Computed values

hydroxylated monoclinic HfO2(-111), with 2.3 terminal OH and 2.3 bridging OH per nm², band of the bend of OH bonded to two Hf (the highest in wavenumber of 4 such; one mode per cell) at the reacting site before the step O-H* + O-MoO2Cl* → (O)2MoO2* + HCl (earlier: MoO2Cl2 binds at O-H and loses Cl as HCl), 1.3 nm² cell; r2SCAN+rVV10 (remark: such values missed their lab check in r2SCAN+rVV10; other bonds also changed, which the equation doesn't show); ν̃_harm 1036 cm-1; ω_harm (D in place of H) 753 cm-1
Ge–Si bond cleavage in GeH₂(OH)-SiH₃ (a cluster model of SiGe) by NH₂O⁻ in aqueous solution, 1 M etchant, 3 more waters treated explicitly, associative channel; ωB97M-V/SMD//B3LYP-D4 (remark: this method missed its lab check); electronic energy of the reactant complex relative to the isolated reactants -49.7 kJ/mol; Eel(TS1) − Eel(separated reactants) for Ge–O bond formation with H transfer -28.9 kJ/mol; electronic energy of formation of the first intermediate (adduct) from the isolated reactants -51.0 kJ/mol; electronic energy of the germanium–silicon bond cleavage transition state (TS2) referenced to the infinitely separated reactants 23.0 kJ/mol; electronic energy of the second intermediate (bond cleaved, new group on the central atom) relative to the separated reactants 13.3 kJ/mol; ΔEel of the H-transfer transition state TS3 vs. separated reactants 36.8 kJ/mol
HI* on Si-terminated tetragonal MoSi₂(112) with I* preadsorbed at 6.5 nm⁻², supercell area of 1.24 nm²; RPBE//rev-vdW-DF2 (remark: the same calculation in rev-vdW-DF2 missed its lab check on clean surfaces; the surface itself rearranges; an adsorbed state may be short-lived; the layer has a lower arrangement that the search missed); change in adsorption energy relative to the clean surface (positive = weaker binding) 0.01 eV
the reaction AlH(hfac)* → AlH* + hfac* on Al/Cu-terminated θ-CuAl2(101), hfac: hexafluoroacetylacetonate; r2SCAN+rVV10//rev-vdW-DF2 (remark: this method puts whole depositions too far uphill; the surface itself rearranges); energy of reaction with all species adsorbed separately 0.83 eV
amorphous In-Ga-Zn oxide (In:Ga:Zn = 2:1:3), O atom (bonded to 1 In and 2 Zn; 3.89 Å from the defect) at interstitial H (charge -1; as H on metal; nearest metals Zn at 1.6 Å, In at 1.9 Å, In at 3.1 Å, In at 3.3 Å and Zn at 3.5 Å); HSE06 on r2SCAN geometries (remark: such values missed their lab check; a learned potential made the glass; usually not the lowest form at this charge); ¹⁷O NMR quadrupolar coupling parameter C_Q 3.95 MHz
AlN (0001) face with adsorbed fluorine (F/top-layer Al atomic ratio = 0.75), F atom (bonded to 2 Al of the surface) of reacted CF2 (split into C (on Al and N) and 2 × F (on Al)), adsorbed at a surface density of 1.00 × 10¹⁴ per cm²; r2SCAN ΔSCF on r2SCAN+rVV10 geometries (remark: its lab check passed, but had no case like this; the slab has an unscreened polarization field; the slab's own field lowers the top's lines by roughly 0.55 eV against the substrate's; other products may be lower); F 1s core ionization energy (relative to the vacuum level of the surface with no adsorbate, calibrated using one experimental peak) 693.98 eV
Ru(0001), with a quarter layer of O in hcp hollows (2×2), band of the rock of CH3 bonded to N (mixed with the antisymmetric N-C stretch of CH3 bonded to N; the 2nd highest in wavenumber of 3 such; 2 modes per cell) at the reacting site after the step SiMe3(NMe2) → SiMe3* + NMe2*, 1.0 nm² surface cell; r2SCAN+rVV10 (remark: such values missed their lab check in r2SCAN+rVV10; the product may have lower forms); harmonic vibrational frequency (intensity-weighted average) 1131 cm-1
hydrogen interstitial defect in a-In-W-O, In/W = 5/1, mean over 11 sites with 3 In around the hydroxyl's O; HSE06 (remark: a learned potential made the glass; not checked against measurements); lowest single-hop barrier for proton transfer to another O, charge +1 0.88 eV
gaseous Y(NH2)(OiPr)2, name: amidodiisopropoxoyttrium; binary-encounter-Bethe (BEB) theory on Hartree-Fock orbitals with an ωB97M-V threshold (remark: not checked against measurements); total cross section for ionization by electron impact at 10 eV 0.225 Å²; total cross section for ionization by electron impact at 12 eV 0.870 Å²; total cross section for ionization by electron impact at 15 eV 2.92 Å²; total cross section for ionization by electron impact at 20 eV 8.30 Å²; total cross section for ionization by electron impact at 30 eV 16.4 Å²; total cross section for ionization by electron impact at 50 eV 23.6 Å²
overall reaction 5 Mo[N(CH₃)₂]4(g) + 3 SiH₃CH₃(g) → Mo₅Si₃(s) + 20 CH₃NCH₂(g) + 13 H₂(g) + 3 CH₄(g); RPBE//rev-vdW-DF2 (remark: this method missed its lab check, putting depositions too far uphill); ΔE_rxn (electronic) 7.66 eV; Gibbs reaction energy at 200 °C, all gases at 1 bar each -14.50 eV; Gibbs reaction energy at 300 °C, all gases at 1 bar each -18.43 eV; Gibbs reaction energy at 400 °C, all gases at 1 bar each -22.37 eV
cleavage of Hf-O in Hf(OH)₃-OY(OH)₂(H₂O) (cluster model for doped/mixed HfO₂) by H₃PO₄, in water, 3 additional explicit water molecules, 1 M etchant, pathway in which the metal first binds the incoming group; ωB97M-V/C-PCM//B3LYP-D4 (remark: this method missed its lab check; includes the metal's uptake of water; the metal may hold too few waters; forms with a further bridge, which can be much lower, were left out); G(reactant complex) − G(separated reactants) at 25 °C -165.7 kJ/mol; ΔG of TS1 for Hf-O bond formation at 25 °C with respect to the separate reactants -153.2 kJ/mol; ΔG(INT1) at 25 °C relative to separated reactants (scissile bond intact, incoming non-water ligand coordinated to the metal) -230.3 kJ/mol; G(INT2) − G(separated reactants) at 25 °C (bond intact, new non-aqua ligand on the metal) -182.6 kJ/mol; G(TS3, Hf-O breaking) − ΣG(isolated reactants) at 25 °C -180.1 kJ/mol; Gibbs free energy change from the separated reactants to the product complex at 25 °C -172.8 kJ/mol
sapphire (aluminum(III) oxide), Rh_Al center, charge -2, spin 1, about C3 symmetry, nucleus: O with 3 Al at 1.76 to 1.88 Å and 1 Rh at 2.13 Å, 2.13 Å from the atom with the most spin, mean of 3 alike; HSE06; ¹⁷O isotropic hyperfine coupling constant -23.4 MHz; anisotropic part b of the ¹⁷O hyperfine interaction (A∥ = a_iso + 2b) -4.83 MHz; nuclear quadrupole coupling constant of ¹⁷O 2.03 MHz; EFG asymmetry (Vxx − Vyy)/Vzz 0.69; atomic spin population (Voronoi partitioning) 0.053 electrons; site-projected net spin of s character (PAW sphere) 0.005 electrons
amorphous Al₂O₃ film on amorphous InGaZnO₄, Ga atom (bonded to 4 O at 1.77 to 1.94 Å; 2.7 Å from the defect's centre; 0.5 Å into the amorphous InGaZnO4 from the interface) at an O vacancy (charge +2; 0.2 Å into the amorphous InGaZnO4 from the interface) in a stack; HSE06 (remark: one small model of the interface; includes a wider rearrangement of the stack); IAO partial charge on Ga in the ground state 1.14 e
rutile (titanium(IV) oxide), Ru_Ti center, charge +1, spin 3/2, about D2h symmetry, nucleus: Ti with 6 O at 1.93 to 2.02 Å, 3.59 Å from the atom with the most spin, mean of 4 alike; DD-PBE0 on HSE06 geometries (remark: not checked against measurements); ⁴⁷Ti quadrupolar coupling constant -19.9 MHz
wurtzite gallium mononitride (No. 186), P_N-B_Ga, charge 0, Cs symmetry, local vibrational mode: the 2nd highest of 7; HSE06 at r2SCAN's lattice (remark: may lie within the host's longitudinal optical band); ν_harm 771 cm-1
zirconium (No. 194), V_Zr at the ⟨a⟩-type edge dislocation on the prismatic plane, dislocation with 1/3⟨11-20⟩ Burgers vector on the (11̄00) slip plane, line sense along [0001], supercell length 10.2 Å per defect along the line; PBEsol; distance from the dislocation core center to the most stable site 1.6 angstrom
non-crystalline InGaZnO₄, In atom (with a share of the trapped electrons; neighbours O at 2.10, 2.12, 2.18 and 2.34 Å; nearest metal In at 2.93 Å; 1.58 Å from the defect) at an O vacancy with one H 4.2 Å away (charge -1; as H on metal; the missing O was bonded to 2 In, 1 Ga and 1 Zn; the metals nearest to the vacant site are In at 1.6 Å, In at 2.0 Å, Zn at 2.2 Å, Ga at 3.3 Å and Ga at 3.4 Å); r2SCAN ΔSCF (remark: not checked against measurements; a learned potential made the glass; metals trap two of the electrons, and in HSE06 such forms are almost never as stable as charge +1; without the cell's charged background, about 0.2 eV higher per unit of positive charge); In 3d BE shift vs. mean In BE of the defect-free film -0.45 eV
gas-phase metathesis [NiCl₂(tmeda)] + SiH(CH₃)₃ → [NiHCl(tmeda)] + SiCl(CH₃)₃, tmeda: tetramethylethylenediamine; ωB97X-D3(BJ); R_Ni–Cl (reacting bond in reactant 1) 2.21 angstrom; MBO(Ni–Cl) for the reacting bond in the first reactant 0.83; Hirshfeld stockholder charge of the first reactant's nickel atom 0.28 e; internuclear distance of the reacting Si–H bond in the second reactant 1.49 angstrom; Si–H Mayer bond order in the second reactant (reacting bond) 0.94; charge on the silicon centre in the second reactant by Hirshfeld partitioning 0.36 e
gas-phase protolysis TaH3Cp2 + PH3 → TaH2(PH2)Cp2 + H2; PW6B95-D3(BJ)//ωB97X-D3(BJ) (remark: the same calculation in ωB97M-V missed its lab check on activation energies); singlet TS enthalpy relative to isolated reactants (T = 298 K) 152.8 kJ/mol
amorphous InGaZnO_x (In/Ga/Zn molar ratio 2/3/1), O atom (bonded to 1 In and 2 Ga; 2.72 Å from the defect) at an O vacancy (charge 0; the missing O was bonded to 1 In, 1 Ga and 1 Zn; nearest metals In at 1.8 Å, Ga at 2.0 Å, Zn at 2.2 Å, In at 3.3 Å and In at 3.5 Å); r²SCAN (remark: such values missed their lab check; a learned potential made the glass; includes a lasting rearrangement of the glass); ¹⁷O NMR quadrupolar coupling parameter C_Q 5.30 MHz; electric-field-gradient (EFG) asymmetry η 0.31
a 5-layer stack of BN in Ab Ca Ac Cb Bc stacking, sites lettered from the bottom, anions in capitals; optB86b-vdW (remark: not checked against measurements; this method probably binds layers somewhat too strongly); areal binding energy per interlayer interface 25.45 meV/Å²
reaction SiH2I2* → SiH2I* + I* on Si-terminated PtSi(011) (axes b < a < c) precovered with 4.4 PF3 per nm², supercell area of 1.58 nm²; RPBE//rev-vdW-DF2 (remark: the layer rearranges into a lower form than its reference; an adsorbed state may be short-lived; the surface itself rearranges; the layer rearranges into a higher form than its reference, and a lower one may exist; the layer has a lower arrangement that the search missed; the search may have missed a lower arrangement of the layer); reverse barrier height, Eb,rev, from products at infinite separation on the surface 1.18 eV
La-doped HfO2/SiO2 on Si(001), O vacancy with added H (charge +3; 2.2 Å into the amorphous HfO2 from the SiO2/HfO2 interface nearest the channel's upper face; nearest its centre are H at 0.0 Å, O at 1.0 Å and O at 1.6 Å) in a stack; PBEsol on HSE06 geometries (remark: atoms' shifts narrowly missed their lab check; one small model of the interface; includes a wider rearrangement of the stack; atoms move off their sites; the passivant doesn't stay bonded at the defect); initial-state O 1s binding energy shift due to the defect, for a single atom 1.0 Å from the defect centre 1.22 eV; initial-state O 1s binding energy shift due to the defect, for a single atom 1.6 Å from the defect centre 0.81 eV; initial-state O 1s binding energy shift due to the defect, for a single atom 2.2 Å from the defect centre 0.47 eV; initial-state Si 2p binding energy shift due to the defect, for a single atom 2.5 Å from the defect centre 0.52 eV; defect-induced Hf 4f core-level binding energy shift (initial-state approximation, single atom at 2.6 Å from the defect centre, lower-valued of 2 groups there) 0.58 eV; initial-state Hf 4f core-electron binding energy shift (ΔCEBE) induced by the defect on one atom lying 2.6 Å from its centre, the higher in value of 2 classes at that radius 0.79 eV
the reaction N2H4* + F* → NH2NH* + HF* on Ir(100); RPBE//rev-vdW-DF2 (remark: not checked against measurements); energy of reaction with all species adsorbed separately -0.10 eV